Calculated properties

We ran r2SCAN+rVV10 on monoclinic Y$_5$GeSe$_5$ [C2/m, monoclinic] and found that its ħω_p is 2.85 eV, its Fermi-surface rms average of v$_F$ is 6.38 ×10⁵ m/s, its ρλ is 39.2 ×10⁻¹⁶ Ω m², its minimum unscreened plasma frequency is 2.59 eV, its ħω_p (max) is 3.20 eV and its resistivity scaling figure of merit ρλ for the best axis is 31.7 ×10⁻¹⁶ Ω m². We ran r2SCAN+rVV10 on orthorhombic LaSnSb [Cmcm, orthorhombic] and found that its ħω_p is 3.94 eV, its Fermi-surface rms average of v$_F$ is 6.11 ×10⁵ m/s, its ρλ is 22.2 ×10⁻¹⁶ Ω m², its minimum unscreened plasma frequency is 2.92 eV, its ħω_p (max) is 4.40 eV and its resistivity scaling figure of merit ρλ for the best axis is 18.0 ×10⁻¹⁶ Ω m². We ran r²SCAN on orthorhombic CsPtUO$_6$ [Imma, orthorhombic] and found that its ħω_p is 1.48 eV, its Fermi-surface rms average of v$_F$ is 1.98 ×10⁵ m/s, its ρλ is 47.3 ×10⁻¹⁶ Ω m², its minimum unscreened plasma frequency is 1.03 eV, its ħω_p (max) is 2.05 eV and its resistivity scaling figure of merit ρλ for the best axis is 28.0 ×10⁻¹⁶ Ω m². When monoclinic Ga$_7$Al$_3$ [C2/m, monoclinic] is calculated with r²SCAN, the ħω_p is 10.99 eV, the Fermi-surface rms average of v$_F$ is 14.8 ×10⁵ m/s, the ρλ is 6.34 ×10⁻¹⁶ Ω m², the minimum unscreened plasma frequency is 10.24 eV, the ħω_p (max) is 11.72 eV and the resistivity scaling figure of merit ρλ for the best axis is 5.71 ×10⁻¹⁶ Ω m². When orthorhombic BaCa$_3$Pt [Pmn2$_1$, orthorhombic] is calculated with r2SCAN+rVV10, the ħω_p is 1.74 eV, the Fermi-surface rms average of v$_F$ is 2.78 ×10⁵ m/s, the ρλ is 49.0 ×10⁻¹⁶ Ω m², the minimum unscreened plasma frequency is 1.50 eV, the ħω_p (max) is 1.90 eV and the resistivity scaling figure of merit ρλ for the best axis is 41.8 ×10⁻¹⁶ Ω m². We ran r²SCAN on rhombohedral Ni$_3$Zn$_2$As [R$\bar{3}$m, rhombohedral] and found that its ħω_p is 4.63 eV, its Fermi-surface rms average of v$_F$ is 4.02 ×10⁵ m/s, its ρλ is 10.8 ×10⁻¹⁶ Ω m², its minimum unscreened plasma frequency is 3.43 eV, its ħω_p (max) is 6.37 eV and its resistivity scaling figure of merit ρλ for the best axis is 6.43 ×10⁻¹⁶ Ω m². We ran r²SCAN on orthorhombic CaNiSi$_2$ [Cmcm, orthorhombic] and found that its ħω_p is 4.93 eV, its Fermi-surface rms average of v$_F$ is 6.35 ×10⁵ m/s, its ρλ is 13.5 ×10⁻¹⁶ Ω m², its minimum unscreened plasma frequency is 3.85 eV, its ħω_p (max) is 5.64 eV and its resistivity scaling figure of merit ρλ for the best axis is 10.2 ×10⁻¹⁶ Ω m². When orthorhombic Y$_3$Au$_2$Ga$_3$ [Cmcm, orthorhombic] is calculated with r²SCAN, the ħω_p is 3.14 eV, the Fermi-surface rms average of v$_F$ is 4.36 ×10⁵ m/s, the ρλ is 23.1 ×10⁻¹⁶ Ω m², the minimum unscreened plasma frequency is 2.23 eV, the ħω_p (max) is 4.06 eV and the resistivity scaling figure of merit ρλ for the best axis is 13.8 ×10⁻¹⁶ Ω m².